PBEsol run on Cu4 Mg1 Ti1 [F-43m], neutral V_Mg center, 24-atom cell finished: near-Fermi-level density of states (DOS, window half-width ≈ 0.4 eV) = 0.721 states/eV per atom
OFR2 run on Li2CaMgBr6 [R3] (remark: doubtful: it includes the strain energy of another functional's geometry) finished: E_form = -1.88 eV atom⁻¹
HSE12+SOC run on In1 Mg1 N1 Sc2 [P4/mmm], neutral Sc_Mg center, 30-atom cell finished: near-Fermi-level density of states (DOS, window half-width ≈ 0.4 eV) = 0.176 states/eV per atom
PET-MAD-S 1.6 (machine-learned potential) run on Bi2 Ga1 Mg1 [P4/mmm] finished: average volume per atom = 26.1 Å3/atom